{"formula": "PbGe2C", "sg": "P-6m2", "case": "(11-20) facet, 7.9 Å film", "xc": "DFT (LDA)", "remark": "doubtful: it includes the strain energy of another functional's geometry", "surface energy [J/m²]": 0.76}
{"formula": "FeTeS", "sg": "Pmn2_1", "case": "(1 0 0) facet, 3.6 Å film", "xc": "DFT-PBEsol", "remark": "doubtful", "surface energy [J/m²]": 0.92}
{"formula": "In5P2AsSb2", "sg": "R3m", "case": "(11-20) surface, 6.5 Å film", "xc": "MACE-MPA-0 (machine-learned potential)", "surface energy [J/m²]": 0.42}
{"formula": "VZr2N3", "sg": "P-3m1", "case": "(10-10) facet, 10.9 Å film", "xc": "DFT (LDA)", "remark": "doubtful: it includes the strain energy of another functional's geometry", "surface energy [J/m²]": 2.75}
{"formula": "Ag", "case": "(0 0 1) facet, 8.1 Å film", "xc": "DFT-PBEsol", "surface energy [J/m²]": 1.12, "observed": "Ag (Fm-3m): mean surface energy = 1.14 J/m²"}
{"formula": "Cs2NaScF6", "sg": "Fm-3m", "case": "(110) surface, 12.1 Å film", "xc": "rSCAN", "remark": "doubtful: it includes the strain energy of another functional's geometry", "surface energy [J/m²]": 0.43}
{"formula": "Sn8CuAu", "sg": "C222", "case": "(0 1 0) facet, 17.6 Å film", "xc": "MACE-MPA-0 (machine-learned potential)", "surface energy [J/m²]": 0.32}
{"formula": "w-BN", "sg": "P6_3mc", "case": "(10-10) facet, 6.6 Å film", "xc": "MS2", "remark": "doubtful: it includes the strain energy of another functional's geometry", "surface energy [J/m²]": -0.08}
{"formula": "CsCl-type CoSi", "case": "(1 1 0) facet, 7.8 Å film", "xc": "MACE-MPA-0 (machine-learned potential)", "surface energy [J/m²]": 1.12}
{"formula": "InGaSbBi", "sg": "R3m", "case": "(11-20) facet, 4.5 Å film", "xc": "PET-MAD-S 1.6 (machine-learned potential)", "surface energy [J/m²]": 0.34}
{"formula": "Al2In3P2As3", "sg": "Cm", "case": "(0 1 0) facet, 6.2 Å film", "xc": "DFT-r2SCAN", "surface energy [J/m²]": 0.78}
{"formula": "MoWTa", "sg": "I4mm", "case": "(1 0 0) facet, 9.5 Å film", "xc": "DFT-PBEsol", "surface energy [J/m²]": 3.96}
{"formula": "ZnPtTi2", "sg": "P4mm", "case": "(1 1 0) facet, 4.6 Å film", "xc": "DFT (LDA)", "remark": "doubtful: it includes the strain energy of another functional's geometry", "surface energy [J/m²]": 1.79}
{"formula": "CdZn2O3", "sg": "P3m1", "case": "(11-20) surface, 6.7 Å film", "xc": "PBEsol+D3", "remark": "doubtful: it includes the strain energy of another functional's geometry", "surface energy [J/m²]": 1.17}
{"formula": "Zn2CdS3", "sg": "I-4m2", "case": "(1 0 0) facet, 5.9 Å film", "xc": "DFT (LDA)", "surface energy [J/m²]": 0.74}
{"formula": "PdSeS", "sg": "Pca2_1", "case": "(0 1 0) facet, 5.9 Å film", "xc": "rev-vdW-DF2", "remark": "doubtful: it includes the strain energy of another functional's geometry", "surface energy [J/m²]": 0.56}
{"formula": "NbTaN2", "sg": "P-3m1", "case": "(10-10) facet, 5.1 Å film", "xc": "DFT-PBE", "surface energy [J/m²]": 2.02}
{"formula": "ZrGa2-type Al2Ti", "case": "(1 0 0) facet, 7.9 Å film", "xc": "DFT-r2SCAN", "surface energy [J/m²]": 1.89}
{"formula": "NaSnN", "sg": "P63mc", "case": "(11-20) surface, 10.0 Å film", "xc": "DFT-PBEsol", "surface energy [J/m²]": 0.88}
{"formula": "γ-CuTi-type AgTi", "case": "(1 0 0) facet, 8.6 Å film", "xc": "EAM (force field)", "surface energy [J/m²]": 1.30}
{"formula": "Cd2SSe", "sg": "P4/mmm", "case": "(1 1 0) facet, 5.5 Å film", "xc": "PET-OMAD-S (machine-learned potential)", "surface energy [J/m²]": 0.25}
{"formula": "ZrGeO4", "sg": "Cmmm", "case": "(010) surface, 13.4 Å film", "xc": "DFT-PBEsol", "surface energy [J/m²]": 1.07}
{"formula": "In2GaP3", "sg": "P3m1", "case": "(11-20) surface, 8.1 Å film", "xc": "DFT (LDA)", "remark": "doubtful: it includes the strain energy of another functional's geometry", "surface energy [J/m²]": 0.78}
{"formula": "Pb3Se2Te", "sg": "I4/mmm", "case": "(1 1 0) facet, 9.3 Å film", "xc": "DFT-PBEsol", "remark": "doubtful", "surface energy [J/m²]": 0.22}
{"formula": "Cd2CaAs2", "sg": "P-3m1", "case": "(11-20) facet, 6.7 Å film", "xc": "CHGNet 0.3.0 (machine-learned potential)", "surface energy [J/m²]": 0.30}
{"formula": "PtPdGeSi", "sg": "Pmn2_1", "case": "(1 0 0) facet, 5.4 Å film", "xc": "DFT-PBE", "remark": "doubtful: it includes the strain energy of another functional's geometry", "surface energy [J/m²]": 1.35}
{"formula": "B3 BeTe", "case": "(1 1 0) facet, 13.9 Å film", "xc": "revPBE", "surface energy [J/m²]": 0.41}
{"formula": "Al3Cu", "sg": "P4/mmm", "case": "(1 1 0) facet, 3.9 Å film", "xc": "DFT-PBE", "remark": "doubtful: it includes the strain energy of another functional's geometry", "surface energy [J/m²]": 1.15}
{"formula": "TiGeO4", "sg": "P-42_1m", "case": "(0 0 1) facet, 17.6 Å film", "xc": "rigid-ion Morse (force field)", "surface energy [J/m²]": 2.39}
{"formula": "Cs2S3", "sg": "Cmc2_1", "case": "(1 0 0) facet, 15.1 Å film", "xc": "PW91", "remark": "doubtful: it includes the strain energy of another functional's geometry", "surface energy [J/m²]": 0.14}
{"formula": "PtTe", "sg": "R-3m", "case": "(11-20) facet, 4.0 Å film", "xc": "DFT-PBEsol", "surface energy [J/m²]": 1.00}
{"formula": "InGaAsSb", "sg": "R3m", "case": "(11-20) surface, 8.8 Å film", "xc": "DFT-PBEsol", "remark": "doubtful: it includes the strain energy of another functional's geometry", "surface energy [J/m²]": 0.55}